{"compound": "Ni9Ge2Si", "space_group": "P4/mmm, tetragonal", "method": "HSE", "computed E_g [eV]": 0.00}
{"compound": "SrRu4Sn6", "space_group": "I-42m, tetragonal", "method": "r²SCAN", "ρλ along the worst axis [×10⁻¹⁶ Ω m²]": 96.7}